First-principles data

According to r2SCAN, a (010)-oriented surface of orthorhombic ZnSc4Hf(AsO4)6 (Imm2) has an E_vac − E_VBM of 7.73 eV.
At the r²SCAN+rVV10 level, trigonal Bi2S (bismuth sulfide) (P-3m1) shows a surface energy γ of the lowest-energy face in its most stable termination of 0.15 J/m² and a work function ϕ of the energetically favoured termination of the easiest-to-form crystal face of 5.25 eV.
According to r2SCAN, a (010)-oriented surface of orthorhombic HfGe (hafnium germanide) (Cmcm) has a surface energy σ of 1.10 J/m².
According to the study of a defect (r²SCAN, against HSE06's band edges), N on O's site in BaCu2O2 (I41/amd) has a defect formation energy (DFE) with E_F at the center of the band gap, under defect-favoring growth conditions of 3.15 eV.
According to r2SCAN, cubic RuCu intermetallic (Fd-3m) has an E_f of 0.26 eV per atom.
According to r2SCAN, rhombohedral CaMgS2 (calcium magnesium sulfide) (R-3m) has a shallow-donor binding energy in the hydrogenic effective-mass approximation of 58.1 meV, a donor Bohr radius of 9.7 Å and a total (electronic + ionic) dielectric constant ε_0 for screening of a point charge of 12.6.
According to r2SCAN, Sr2HgGa (Fm-3m) has a volume per atom of 30.3 Å3/atom.
According to r²SCAN, against HSE06's band edges, a chromium-for-scandium substitution in monoclinic Sc2O2S (P21/m) has a defect donor level below the conduction band edge of 2.96 eV, an acceptor ionization energy of 2.67 eV and a deepest defect transition level, from the nearer of the VBM and CBM of 1.04 eV.
At the r2SCAN level, tetragonal TaW2Sn intermetallic (P4/nmm) shows a volume per atom of 19.0 Å3/atom.
At the r2SCAN level, trigonal SrCuMgGaS4 (P31) shows a compression modulus of 57 GPa.
At the r2SCAN level, RuNbO4 (Pbcn) shows a calculated band-gap energy of 0.21 eV.
At the r2SCAN level, the (100) surface of ZrHg2 (P4/mmm) shows a surface energy σ of 0.77 J/m².
At the HSE06 level, hexagonal Ca3PbO (calcium lead oxide) (P63/mmc) shows a calculated band-gap energy of 0.78 eV.
According to OFR2, cubic Mn2NbGa intermetallic (Fm-3m) has a calculated band-gap energy of 0.00 eV.
At the r²SCAN+rVV10 level, tetragonal NaBiS2 (sodium bismuth sulfide) (I41/amd) shows a volume per atom of 22.9 Å3/atom.
At the r2SCAN level, the (11-2) surface of Sc2Co3Al9 (C2/c) (no spin) shows a surface energy σ of 2.00 J/m².
According to r2SCAN, orthorhombic Sc2Os intermetallic (Pnma) has a volume per atom of 19.5 Å3/atom.
At the r2SCAN level, orthorhombic NiRhPb3 intermetallic (Pnma) shows a magnetic moment per atom of 0.00 μ_B/atom.
At the r²SCAN+rVV10 level, a (110)-oriented surface of Cs-I shows an electron work function of 2.10 eV. Experiment gives it a work function of 2.18 eV (bcc, single crystal, (110) face).
According to r2SCAN, cubic Hf3Pt intermetallic (Pm-3n) has a volume per atom of 19.5 Å3/atom.
According to r2SCAN, NaHf2TaAl10Si (P4/nmm) has a surface energy weighted by Wulff facet area fractions of 0.59 J/m², an area fraction of the dominant facet family in the Wulff shape of 73 %, a degree of flatness of the equilibrium particle shape of 5.31, a crystal elongation from the Wulff construction of 1, a sphericity of the equilibrium crystal shape of 0.60 and a formation energy ΔE_f for a 5 nm crystallite of -0.221 eV per atom.
At the PBE0 level, MgHfO3 (R3c) shows an E_f of -3.29 eV per atom.
According to r²SCAN+rVV10, against HSE06's band edges, interstitial H in SiCl2 (Pnma) has a deepest defect transition level, from the nearer of the VBM and CBM of 1.34 eV, a defect donor level below the conduction band edge of 1.44 eV and an acceptor ionization energy of 1.58 eV.
According to HSE06, monoclinic Rb4GeO4 (C2/c) has an E_f of -1.60 eV per atom.